DFT results

At the r2SCAN+U level, Cu3MnInSnO6 (C2) (remark: the magnetic order is undecided) shows a net spin moment of 0.00 μB per atom. At the DFT (r2SCAN) level, CaLaO2 (#129) shows a net spin moment of 0.00 μB per atom. At the r2SCAN+rVV10 level, Mn2CrSbS6 (#74) (remark: the magnetic order is undecided) shows a net spin moment of 0.68 μB per atom. At the r2SCAN+rVV10 level, Ga2RuO5(O2) (#1) shows a net spin moment of 0.00 μB per atom. According to DFT (r2SCAN), Cs2Hg2S3 (Amm2) has a net spin moment of 0.00 μB per atom. According to r2SCAN+U, CsMgCrF6 (#74) (remark: the magnetic order is undecided) has a net spin moment of 0.33 μB per atom. According to DFT (r2SCAN), Nb3Mn (#71) has a net spin moment of 0.00 μB per atom. At the r2SCAN+U level, LaMnHfO5 (#7) shows a net spin moment of 0.00 μB per atom. According to r2SCAN+rVV10, InMo2N3 (P-6m2) has a net spin moment of 0.00 μB per atom. At the DFT (r2SCAN) level, Th2ScP2ON (#160) shows a net spin moment of 0.00 μB per atom. According to r2SCAN+rVV10, SnMo2Se5 (#149) has a net spin moment of 0.00 μB per atom. At the DFT (r2SCAN) level, AlMo4N5 (#82) shows a net spin moment of 0.00 μB per atom.